Simulation summary

Calculations on gaseous Cr(OH)2⁻ (sextet, anion of: dihydroxochromium) with ωB97M-V//ωB97X-D3(BJ) yield an electronic energy difference E(quartet) − E(sextet) of 0.15 eV.